First-principles data

formula, symmetry, theory, remark, energy of formation [eV per atom]
Al5 Ir1 Ti2, C222, rev-vdW-DF2, doubtful: it includes the strain energy of another functional's geometry, -0.47